First-principles data

GAM gives orthorhombic BaCu₂Si [Pmmn, orthorhombic] a density of states within about 0.2 eV of the Fermi energy of 0.395 states/eV per atom.
r2SCAN gives the (101̄0) surface of trigonal MgRh₃In₂ [P3̄m1, trigonal] (thickness t = 3.9 Å) a density of states within about 0.2 eV of the Fermi energy of 0.841 states/eV per atom.
HSE06 gives the (10-10) surface of Sc3GaO [P63/mmc] (15.8 Å film) a density of states within about 0.2 eV of the Fermi energy of 0.734 states/eV per atom.
r2SCAN gives trigonal Fe₅Co [P3̄m1, trigonal] a density of states within about 0.2 eV of the Fermi energy of 0.585 states/eV per atom, a spin polarization around the Fermi energy of -58.86 % and a maximum local spin moment of 2.831 Bohr magnetons.
BLYP predicts that a film, in (110) orientation, of ScPtAgZn (approximately 9 Å thick, with Au on the outermost Ag sites) (remark: doubtful) has a density of states within about 0.2 eV of the Fermi energy of 0.511 states/eV per atom.
HISS gives the (101̄0) surface of hexagonal Sc₃Pt₂Sn₃ [P6̄2m, hexagonal] (thickness t = 12.8 Å) a density of states within about 0.2 eV of the Fermi energy of 0.388 states/eV per atom.
optB88-vdW gives trigonal CaIn₂Ge₂ [P3̄m1, trigonal] a density of states within about 0.2 eV of the Fermi energy of 0.147 states/eV per atom.
r2SCAN+rVV10 gives the (1 0 0) surface of tetragonal CaRh₂Ge₂ [I4/mmm, tetragonal] (thickness t = 4.1 Å) a density of states within about 0.2 eV of the Fermi energy of 0.634 states/eV per atom.
HSE12 predicts that a film, in (100) orientation, of CaPdBi (thickness t ≈ 11 Å (ordered-cell indices), Zn substitution at the outermost Bi sites) has a density of states within about 0.2 eV of the Fermi energy of 0.371 states/eV per atom.
SCAN+rVV10 gives the (11-20) surface of CrWCN [P3m1] (7.0 Å film) a density of states within about 0.2 eV of the Fermi energy of 0.419 states/eV per atom.
PBEsol gives tetragonal SrCa₃Zn₂ [P4mm, tetragonal] a density of states within about 0.2 eV of the Fermi energy of 0.779 states/eV per atom, an arithmetic mean of the Voigt and Reuss shear moduli of 16.02 GPa, a Young's modulus (Voigt–Reuss–Hill average) of 39.53 GPa, an elastic tensor component C11 of 50.20 GPa, an elastic tensor component C12 of 10.08 GPa and an elastic tensor component C13 of 16.87 GPa.
r2SCAN gives the (0 0 1) surface of orthorhombic Ru₅Ir₆Co [Immm, orthorhombic] (thickness t = 17.0 Å) a density of states within about 0.2 eV of the Fermi energy of 0.980 states/eV per atom, a spin polarization around the Fermi energy of -11.60 % and a maximum local spin moment of 2.019 Bohr magnetons.
OFR2 predicts that the (1 0 0) surface of tetragonal Hf₂Zn [I4/mmm, tetragonal] (thickness t = 11.2 Å) has a density of states within about 0.2 eV of the Fermi energy of 1.028 states/eV per atom.
HSE06 predicts that tetragonal AgAl₆ [I4/mmm, tetragonal] has a density of states within about 0.2 eV of the Fermi energy of 0.292 states/eV per atom.
WC predicts that the (110) surface of CoPt3 [P4/mmm] (7.7 Å film) (remark: doubtful) has a density of states within about 0.2 eV of the Fermi energy of 1.224 states/eV per atom.
PBEsol predicts that the (112̄0) surface of rhombohedral Mg₄Pt₂PdAg [R3̄m, rhombohedral] (thickness t = 9.0 Å) has a density of states within about 0.2 eV of the Fermi energy of 0.362 states/eV per atom.
vdW-DF3-opt1 gives the (101̄1) surface of rhombohedral Ti₄Mo₃ [R3̄m, rhombohedral] (thickness t = 11.3 Å) a density of states within about 0.2 eV of the Fermi energy of 1.559 states/eV per atom.
LDA gives the (101) surface of Ta2NbAl2 [P4/mbm] (12.4 Å film) a density of states within about 0.2 eV of the Fermi energy of 0.544 states/eV per atom.
r2SCAN+rVV10 gives the (0 0 1) surface of orthorhombic Ta₆Cr₅Mn [Immm, orthorhombic] (thickness t = 13.0 Å) a density of states within about 0.2 eV of the Fermi energy of 1.010 states/eV per atom.
HSE06 predicts that the (11-20) surface of IrRh2Pt [R-3m] (8.1 Å film) has a density of states within about 0.2 eV of the Fermi energy of 0.980 states/eV per atom.
HSE06 gives the (1 0 0) surface of tetragonal Ta₃Mo₅ [I4/mmm, tetragonal] (thickness t = 6.7 Å) a density of states within about 0.2 eV of the Fermi energy of 0.878 states/eV per atom.
MS0 predicts that the (1 0 0) surface of tetragonal LaIrGe₂Si [I4mm, tetragonal] (thickness t = 8.8 Å) has a density of states within about 0.2 eV of the Fermi energy of 0.503 states/eV per atom.
MS0 gives the (112̄0) surface of trigonal VWAl [P3m1, trigonal] (thickness t = 8.7 Å) a density of states within about 0.2 eV of the Fermi energy of 0.836 states/eV per atom.
MS-B86bl predicts that the (101̄0) surface of hexagonal HfPdAs [P6̄2m, hexagonal] (thickness t = 23.0 Å) has a density of states within about 0.2 eV of the Fermi energy of 0.582 states/eV per atom.
rev-vdW-DF2 predicts that a film, in (001) orientation, of Ti₅O₂ (approximately 8 Å thick, with Zr on the outermost Ti sites) has a density of states within about 0.2 eV of the Fermi energy of 0.841 states/eV per atom.
LDA gives a film, in (100) orientation, of Au₃Ag₈ (approx. thickness: 9 Å, orientation: {510} (parent cubic basis), substitution: Zn for outermost Ag) a density of states within about 0.2 eV of the Fermi energy of 0.277 states/eV per atom.
LDA predicts that rhombohedral Fe₄Ni [R3̄m, rhombohedral] has a density of states within about 0.2 eV of the Fermi energy of 1.204 states/eV per atom, a spin polarization around the Fermi energy of -64.66 % and a maximum local spin moment of 2.550 Bohr magnetons.
PBEsol gives the (101̄0) surface of hexagonal Y₃Rh₂Au₃ [P6̄2m, hexagonal] (thickness t = 18.5 Å) a density of states within about 0.2 eV of the Fermi energy of 0.452 states/eV per atom.
PBEsol predicts that the (010) surface of BaAg5Ga2 [Immm] (3.8 Å film) has a density of states within about 0.2 eV of the Fermi energy of 0.417 states/eV per atom.
r2SCAN gives the (101̄0) surface of hexagonal Hf₆AgSb₂ [P6̄2m, hexagonal] (thickness t = 13.3 Å) a density of states within about 0.2 eV of the Fermi energy of 0.839 states/eV per atom.
LDA gives the (1 0 0) surface of tetragonal VAu₃ [P4/nmm, tetragonal] (thickness t = 9.3 Å) a density of states within about 0.2 eV of the Fermi energy of 0.478 states/eV per atom.
LDA gives the (1 0 0) surface of tetragonal WRhNi₆ [I4/mmm, tetragonal] (thickness t = 9.1 Å) a density of states within about 0.2 eV of the Fermi energy of 1.273 states/eV per atom, a spin polarization around the Fermi energy of -1.58 % and a maximum local spin moment of 0.019 Bohr magnetons.